Relaxed structures from a DFT study of Cd on B's site at the As core of the 90° Shockley partial in BAs (F-43m)

They can include metastable forms and reference structures, such as a clean host or a free molecule. Learned potentials proposed many of the starting structures, and made any amorphous part.

The host after the guest has left (288 As and 288 B atoms), relaxed in r2SCAN:
576
Lattice="16.5858 -16.6472 0.0114 18.557 16.6472 -0.0169 0 0 13.5337" pbc="T T T"
As 17.33 -14.208 0.036
B 19.243 -13.495 0.032
As 13.26 -11.476 0.016
As 19.15 -11.421 0.02
B 15.219 -10.756 0.02
B 21.068 -10.699 0.012
As 9.275 -8.701 0.009
As 15.194 -8.669 0.015
As 21.042 -8.642 0.008
B 17.155 -7.971 0.015
As 17.182 -5.89 0.015
B 7.263 -5.175 0.009
B 13.261 -5.185 0.011
B 19.147 -5.196 0.011
As 30.668 -3.242 0.014
As 7.197 -3.08 0.006
As 13.345 -3.094 0.013
As 19.239 -3.12 0.015
B 3.229 -2.43 0.033
B 15.359 -2.42 0.017
B 21.208 -2.427 0.008
As 21.397 -0.352 0.015
As 15.583 -0.343 0.035
B 30.328 0.243 0.046
B 17.574 0.347 0.028
B 23.372 0.33 0.006
As 29.935 2.307 0.005
As 17.792 2.422 0.017
As 23.683 2.396 0.002
As 6.49 2.49 0.011
As 12.063 2.551 0.023
B 19.777 3.115 0.018
B 31.897 3.087 0.009
B 13.998 3.174 0.009
As 14.077 5.227 0
As 19.886 5.193 0.01
B 27.815 5.814 -0.005
B 16.021 5.898 0.005
B 21.865 5.878 0.01
As 16.058 7.959 0.003
As 21.905 7.964 0.006
B 17.999 8.656 0.004
B 23.874 8.656 0
As 17.985 10.728 0.005
As 23.863 10.753 0.001
B 14.122 11.359 0.002
B 19.924 11.43 0.006
As 19.849 13.507 0.014
B 15.961 14.168 0.013
As 32.325 -0.392 0.052
As 3.007 -0.336 0.082
B 1.02 0.352 0.063
B 6.747 0.393 0.084
B 11.605 0.566 0.3
B 9.951 0.562 0.997
As 9.323 2.541 1.529
As 27.829 -3.316 1.648
As 10.309 -3.012 1.593
B 26.26 0.27 1.559
As 26.722 2.313 1.648
B 7.363 5.975 1.642
As 14.396 -14.23 1.717
B 16.326 -13.509 1.72
As 16.228 -11.434 1.711
As 22.038 -11.391 1.694
B 12.244 -10.801 1.706
B 18.167 -10.732 1.709
As 12.231 -8.685 1.698
As 18.136 -8.657 1.705
As 23.933 -8.637 1.673
B 8.289 -7.974 1.702
B 14.206 -7.979 1.707
B 20.08 -7.956 1.7
B 25.875 -7.988 1.685
As 25.88 -5.952 1.683
As 14.231 -5.881 1.708
As 20.105 -5.887 1.701
As 8.294 -5.846 1.694
B 27.823 -5.333 1.675
B 16.214 -5.198 1.708
B 22.057 -5.202 1.691
B 10.283 -5.133 1.65
As 4.252 -3.102 1.725
As 16.303 -3.114 1.715
As 22.14 -3.131 1.693
B 29.726 -2.593 1.717
B 24.096 -2.465 1.682
B 6.21 -2.367 1.734
B 12.388 -2.359 1.687
B 18.295 -2.426 1.711
As 18.497 -0.351 1.732
As 24.305 -0.391 1.68
B 20.505 0.344 1.729
B 33.257 0.334 1.728
B 14.693 0.36 1.732
As 14.897 2.438 1.703
As 20.734 2.417 1.715
As 3.64 2.457 1.717
B 28.854 2.947 1.686
B 16.857 3.122 1.706
B 22.755 3.088 1.716
B 5.52 3.197 1.693
B 11.177 3.303 1.683
As 28.819 5.093 1.688
As 16.964 5.195 1.698
As 22.846 5.177 1.705
As 11.202 5.309 1.686
B 24.844 5.85 1.694
B 13.143 5.93 1.688
B 18.924 5.89 1.699
As 13.163 7.967 1.684
As 18.968 7.967 1.697
As 24.871 7.961 1.692
B 15.098 8.645 1.695
B 20.926 8.663 1.697
As 15.085 10.698 1.698
As 20.916 10.747 1.699
B 17.006 11.413 1.698
B 22.871 11.456 1.696
As 16.934 13.483 1.703
B 18.846 14.197 1.704
As 18.636 16.29 1.717
As 29.509 -0.565 1.806
As 12.73 -0.285 1.77
B 3.975 0.376 1.784
As 6.039 -0.266 1.875
As 9.848 -0.238 3.03
As 27.21 -0.582 3.114
B 26.924 -2.588 3.334
B 9.408 -2.304 3.294
B 8.351 3.278 3.251
As 8.328 5.303 3.312
As 17.325 -14.206 3.417
B 19.24 -13.491 3.415
As 13.278 -11.458 3.399
As 19.148 -11.421 3.402
B 15.231 -10.749 3.402
B 21.072 -10.713 3.393
As 9.28 -8.692 3.391
As 15.201 -8.664 3.397
As 21.043 -8.65 3.39
B 11.248 -7.963 3.385
B 17.159 -7.97 3.396
B 22.979 -7.959 3.372
As 17.185 -5.89 3.396
As 22.994 -5.907 3.38
As 11.259 -5.843 3.369
B 24.939 -5.252 3.376
B 13.253 -5.167 3.4
B 19.149 -5.199 3.394
B 7.314 -5.117 3.397
As 24.98 -3.2 3.374
As 30.659 -3.225 3.418
As 13.313 -3.069 3.41
As 19.241 -3.123 3.396
As 7.305 -2.978 3.395
B 3.21 -2.432 3.41
B 15.342 -2.412 3.409
B 21.214 -2.441 3.394
As 21.45 -0.37 3.432
As 32.369 -0.381 3.425
As 2.977 -0.339 3.432
As 15.55 -0.336 3.448
B 17.551 0.349 3.424
B 23.498 0.306 3.436
B 30.416 0.279 3.438
B 0.998 0.353 3.422
B 11.789 0.391 3.446
As 17.788 2.423 3.399
As 23.747 2.375 3.418
As 29.986 2.352 3.38
As 12.025 2.481 3.372
As 6.468 2.558 3.399
B 25.819 3.013 3.383
B 13.973 3.137 3.39
B 19.774 3.118 3.396
B 31.929 3.109 3.385
As 25.841 5.13 3.387
As 14.064 5.205 3.381
As 19.887 5.198 3.39
B 27.837 5.829 3.381
B 16.012 5.885 3.388
B 21.87 5.886 3.389
B 10.251 5.971 3.369
As 10.253 7.998 3.372
As 16.052 7.95 3.386
As 21.913 7.977 3.386
B 12.2 8.637 3.374
B 17.994 8.652 3.388
B 23.889 8.677 3.382
As 12.195 10.671 3.367
As 17.98 10.726 3.389
As 23.891 10.786 3.383
B 14.119 11.37 3.395
B 19.918 11.428 3.389
As 19.839 13.505 3.394
B 15.961 14.174 3.398
B 6.928 0.563 3.697
B 8.572 0.555 4.405
B 27.55 0.29 4.935
As 9.191 2.524 4.929
As 27.811 -3.273 5.045
As 10.296 -3.012 5.042
As 26.978 2.335 5.032
B 7.37 5.96 5.028
As 14.391 -14.227 5.111
B 16.324 -13.512 5.109
As 16.226 -11.436 5.098
As 22.034 -11.384 5.093
B 12.274 -10.763 5.089
B 18.165 -10.737 5.095
As 12.248 -8.665 5.079
As 18.131 -8.662 5.09
As 23.936 -8.644 5.059
B 8.289 -7.978 5.084
B 14.216 -7.968 5.088
B 20.073 -7.968 5.084
B 25.876 -7.98 5.07
As 8.294 -5.853 5.084
As 14.238 -5.878 5.086
As 20.092 -5.904 5.085
As 25.879 -5.947 5.071
B 27.82 -5.305 5.063
B 16.219 -5.198 5.088
B 22.037 -5.232 5.079
B 10.277 -5.135 5.067
As 22.097 -3.178 5.087
As 4.233 -3.118 5.091
As 16.31 -3.118 5.09
B 24.041 -2.562 5.096
B 29.68 -2.512 5.096
B 6.171 -2.37 5.086
B 12.34 -2.355 5.123
B 18.297 -2.427 5.088
As 18.496 -0.351 5.093
As 29.518 -0.416 5.128
B 20.476 0.345 5.091
B 33.254 0.338 5.127
B 3.855 0.373 5.135
As 14.88 2.436 5.091
As 20.725 2.418 5.083
As 3.634 2.463 5.098
B 16.849 3.116 5.086
B 22.742 3.095 5.08
B 28.952 3.068 5.075
B 5.522 3.216 5.095
B 11.128 3.177 5.059
As 11.175 5.239 5.057
As 16.961 5.192 5.08
As 22.843 5.181 5.077
As 28.873 5.157 5.072
B 13.122 5.897 5.07
B 18.922 5.887 5.079
B 24.842 5.853 5.065
As 13.151 7.948 5.066
As 18.967 7.965 5.078
As 24.871 7.962 5.07
B 15.091 8.633 5.076
B 20.924 8.66 5.077
As 15.083 10.69 5.078
As 20.912 10.743 5.078
B 17.005 11.413 5.081
B 22.864 11.446 5.074
As 16.937 13.487 5.089
B 18.853 14.198 5.091
As 18.652 16.292 5.113
As 24.262 -0.546 5.232
As 5.805 -0.285 5.178
As 12.497 -0.263 5.245
B 14.573 0.365 5.151
As 8.678 -0.267 6.409
As 26.558 -0.589 6.47
B 26.845 -2.595 6.705
B 9.146 -2.334 6.669
B 25.806 2.992 6.717
B 8.348 3.259 6.662
As 25.834 5.118 6.736
As 8.32 5.289 6.716
B 10.249 5.952 6.746
As 10.252 7.988 6.748
As 12.193 10.675 6.744
As 17.327 -14.207 6.806
B 19.241 -13.497 6.801
As 13.274 -11.458 6.788
As 19.147 -11.424 6.789
B 15.228 -10.749 6.791
B 21.065 -10.705 6.781
As 9.278 -8.696 6.778
As 15.197 -8.663 6.784
As 21.035 -8.651 6.777
B 11.251 -7.977 6.769
B 17.156 -7.971 6.783
B 22.97 -7.971 6.758
As 11.271 -5.865 6.752
As 17.179 -5.891 6.783
As 22.978 -5.93 6.767
B 24.92 -5.304 6.776
B 7.264 -5.176 6.776
B 13.263 -5.184 6.778
B 19.142 -5.203 6.78
As 24.94 -3.282 6.779
As 30.652 -3.211 6.776
As 7.198 -3.08 6.773
As 13.345 -3.093 6.779
As 19.225 -3.128 6.785
B 3.23 -2.429 6.799
B 15.358 -2.421 6.782
B 21.189 -2.442 6.781
As 21.347 -0.364 6.793
As 32.321 -0.383 6.818
As 3.006 -0.336 6.849
As 15.576 -0.343 6.794
B 17.561 0.346 6.782
B 23.303 0.301 6.811
B 30.32 0.291 6.849
B 1.018 0.353 6.83
As 17.786 2.421 6.777
As 23.701 2.364 6.753
As 29.968 2.36 6.794
As 6.49 2.491 6.778
As 12.063 2.551 6.789
B 19.769 3.117 6.773
B 31.921 3.108 6.789
B 13.997 3.173 6.775
As 14.077 5.225 6.767
As 19.884 5.195 6.77
B 27.832 5.821 6.761
B 16.02 5.897 6.77
B 21.863 5.881 6.766
As 16.058 7.957 6.767
As 21.904 7.966 6.767
B 12.197 8.636 6.753
B 17.999 8.657 6.769
B 23.874 8.658 6.762
As 17.986 10.729 6.771
As 23.863 10.754 6.765
B 14.114 11.379 6.758
B 19.924 11.431 6.772
As 19.851 13.508 6.78
B 15.955 14.177 6.777
B 6.748 0.393 6.852
B 11.605 0.566 7.066
B 9.952 0.562 7.764
As 9.324 2.54 8.296
As 23.934 -8.64 8.444
B 27.814 -5.298 8.435
B 10.282 -5.135 8.419
As 27.813 -3.26 8.42
As 10.309 -3.013 8.36
B 26.195 0.244 8.357
As 26.709 2.289 8.434
B 24.84 5.843 8.439
B 7.364 5.973 8.411
As 13.162 7.97 8.448
As 24.87 7.957 8.446
As 14.393 -14.23 8.497
B 16.324 -13.51 8.494
As 16.226 -11.435 8.483
As 22.038 -11.392 8.463
B 12.241 -10.804 8.478
B 18.165 -10.735 8.479
As 12.229 -8.688 8.468
As 18.133 -8.66 8.474
B 8.288 -7.976 8.469
B 14.204 -7.981 8.477
B 20.076 -7.961 8.47
B 25.879 -7.993 8.457
As 25.883 -5.961 8.461
As 14.228 -5.883 8.477
As 20.097 -5.893 8.471
As 8.294 -5.848 8.463
B 16.21 -5.2 8.477
B 22.046 -5.212 8.462
As 4.252 -3.102 8.491
As 16.296 -3.117 8.483
As 22.119 -3.143 8.47
B 29.724 -2.558 8.478
B 24.07 -2.481 8.464
B 6.211 -2.368 8.5
B 12.388 -2.36 8.454
B 18.283 -2.428 8.48
As 24.21 -0.395 8.49
As 12.73 -0.286 8.537
As 18.459 -0.35 8.49
B 20.436 0.346 8.485
B 33.247 0.334 8.496
B 14.694 0.359 8.498
As 14.897 2.437 8.469
As 20.714 2.418 8.463
As 3.64 2.456 8.485
B 28.849 2.942 8.47
B 16.857 3.121 8.47
B 22.735 3.096 8.451
B 5.52 3.197 8.461
B 11.178 3.302 8.45
As 28.814 5.088 8.463
As 16.964 5.195 8.463
As 22.838 5.18 8.453
As 11.203 5.309 8.453
B 13.143 5.931 8.454
B 18.923 5.89 8.462
As 18.968 7.967 8.461
B 15.098 8.647 8.454
B 20.926 8.663 8.46
As 15.084 10.701 8.453
As 20.916 10.748 8.464
B 17.006 11.414 8.461
B 22.871 11.456 8.462
As 16.934 13.484 8.466
B 18.846 14.197 8.468
As 18.63 16.289 8.481
As 29.497 -0.528 8.569
As 6.04 -0.267 8.642
B 3.975 0.376 8.551
As 9.85 -0.239 9.798
As 27.115 -0.551 10.034
B 8.352 3.277 10.019
B 22.978 -7.958 10.142
As 22.995 -5.906 10.149
As 11.256 -5.848 10.138
B 24.937 -5.252 10.147
As 24.988 -3.199 10.146
B 26.919 -2.574 10.118
B 9.408 -2.304 10.061
As 12.027 2.481 10.139
B 25.729 3.041 10.13
As 25.809 5.138 10.137
As 14.065 5.205 10.147
As 8.329 5.302 10.081
B 27.812 5.812 10.148
B 21.867 5.887 10.148
B 10.252 5.969 10.138
As 10.254 7.995 10.142
As 16.052 7.952 10.149
As 21.911 7.976 10.149
B 12.198 8.643 10.134
B 23.888 8.674 10.143
As 12.193 10.681 10.126
As 23.89 10.785 10.147
B 14.122 11.363 10.148
As 17.325 -14.207 10.186
B 19.241 -13.492 10.183
As 13.263 -11.476 10.171
As 19.148 -11.421 10.17
B 15.22 -10.757 10.173
B 21.072 -10.713 10.161
As 9.272 -8.703 10.161
As 15.194 -8.672 10.167
As 21.043 -8.649 10.158
B 11.24 -7.972 10.154
B 17.154 -7.974 10.166
As 17.181 -5.894 10.165
B 13.249 -5.171 10.168
B 19.143 -5.199 10.163
B 7.313 -5.117 10.164
As 30.668 -3.242 10.165
As 13.31 -3.072 10.179
As 19.233 -3.124 10.166
As 7.305 -2.978 10.162
B 3.209 -2.433 10.176
B 15.338 -2.414 10.179
B 21.197 -2.432 10.162
As 21.369 -0.355 10.167
As 32.357 -0.391 10.196
As 2.976 -0.34 10.197
As 15.545 -0.337 10.219
B 30.401 0.25 10.204
B 17.541 0.349 10.197
B 23.335 0.327 10.176
B 0.996 0.352 10.187
B 11.791 0.391 10.214
As 29.95 2.306 10.164
As 17.785 2.424 10.166
As 23.672 2.393 10.153
As 6.469 2.557 10.166
B 13.975 3.136 10.157
B 19.77 3.12 10.159
B 31.902 3.092 10.164
As 19.885 5.199 10.154
B 16.014 5.885 10.153
B 17.995 8.651 10.153
As 17.98 10.725 10.154
B 19.917 11.427 10.155
As 19.838 13.504 10.159
B 15.964 14.169 10.159
B 6.928 0.562 10.464
B 8.572 0.554 11.172
As 9.191 2.523 11.697
As 12.227 -8.693 11.846
As 23.937 -8.643 11.827
B 25.875 -7.978 11.838
As 25.881 -5.944 11.839
B 27.821 -5.314 11.83
B 22.053 -5.2 11.842
B 10.275 -5.136 11.834
As 27.832 -3.29 11.817
As 22.135 -3.132 11.846
As 10.296 -3.013 11.81
B 24.09 -2.464 11.839
As 24.273 -0.391 11.834
B 26.239 0.238 11.753
As 26.695 2.294 11.814
B 28.834 2.927 11.841
B 22.72 3.11 11.847
B 11.129 3.176 11.826
As 28.81 5.079 11.84
As 11.176 5.238 11.825
As 16.962 5.194 11.849
As 22.832 5.19 11.844
B 13.123 5.898 11.834
B 18.924 5.886 11.848
B 24.829 5.863 11.832
B 7.37 5.961 11.796
As 13.151 7.949 11.828
As 18.967 7.963 11.846
As 24.865 7.966 11.836
B 15.093 8.632 11.841
B 20.925 8.657 11.845
As 15.083 10.687 11.842
As 20.911 10.74 11.845
B 17.005 11.41 11.847
B 22.864 11.443 11.841
As 14.385 -14.237 11.877
B 16.32 -13.515 11.876
As 16.224 -11.439 11.865
As 22.035 -11.383 11.86
B 12.235 -10.809 11.856
B 18.164 -10.735 11.862
As 18.134 -8.659 11.857
B 8.285 -7.979 11.851
B 14.203 -7.985 11.855
B 20.078 -7.958 11.85
As 8.292 -5.854 11.851
As 14.231 -5.888 11.854
As 20.103 -5.888 11.851
B 16.214 -5.203 11.856
As 4.232 -3.12 11.858
As 16.307 -3.121 11.86
B 29.732 -2.575 11.856
B 6.17 -2.371 11.853
B 12.34 -2.355 11.891
B 18.294 -2.427 11.859
As 29.508 -0.542 11.873
As 5.804 -0.286 11.945
As 18.492 -0.35 11.869
B 20.464 0.349 11.864
B 33.256 0.329 11.891
B 3.854 0.372 11.901
B 14.576 0.366 11.924
As 14.883 2.437 11.861
As 20.714 2.423 11.853
As 3.635 2.462 11.864
B 16.853 3.117 11.857
B 5.523 3.216 11.862
As 16.937 13.483 11.853
B 18.852 14.196 11.857
As 18.652 16.291 11.879
As 12.499 -0.263 12.015
As 8.677 -0.268 13.176
B 9.145 -2.333 13.435
As 27.131 -0.54 13.406
B 8.347 3.258 13.429
B 11.246 -7.981 13.534
B 22.976 -7.955 13.521
As 11.27 -5.868 13.518
As 22.996 -5.904 13.529
B 24.934 -5.25 13.529
As 24.992 -3.202 13.524
B 26.913 -2.571 13.496
B 25.736 3.055 13.506
As 25.811 5.147 13.521
As 8.32 5.289 13.482
B 10.248 5.952 13.513
As 10.252 7.987 13.513
B 12.2 8.627 13.518
As 12.198 10.66 13.509
